According to PET-MAD-S 1.6+D3(BJ) (machine-learned potential), Na2LiSb [P63/mmc] has a bulk modulus of 24 GPa.